{"formula": "monoclinic RhPdCaGeP", "sg": "C2, monoclinic", "xc": "MACE-MPA-0 (machine-learned potential)", "mixing enthalpy with respect to I4mm CaRh₂GeP and I4mm CaPd₂GeP [meV atom⁻¹]": 37.03}